- Au3Cu (space group Pm-3m): DFT-LDA density of states within about 0.4 eV of the Fermi level 0.286 states/eV per atom
- BeCd3TeSe3 (space group R3m): HSE06 hybrid DFT density 5.473 g/cm³, mean distance to the nearest neighbour 2.444 Å, lattice constant a 8.440 Å, lattice constant c 10.49 Å, mean distance from Se to its nearest neighbour 2.283 Å, mean distance from Te to its nearest neighbour 2.475 Å
- CsAlTe2 (space group I4/mcm): SG4 hole mass (harmonic mean over directions) 0.505 m_e, shear modulus (Hill average) 10.28 GPa, Young's modulus (Hill average) 25.81 GPa, elastic constant C11 29.21 GPa, elastic constant C12 10.16 GPa
- Fe3Cu4Ga (space group P4/mmm): r2SCAN meta-GGA energy of formation 0.08 eV per atom